First-principles data

LaMgSi(110) surface in I4_1md, 7.7 Å slab by DFT-LDA → γ_surf 1.09 J m⁻²
CrSiTe3 in R-3, bismuth substituting for silicon (BiSi), 1/6 substitution by SevenNet-l3i5+D3(BJ) (machine-learned potential) → energy of substitution 0.40 eV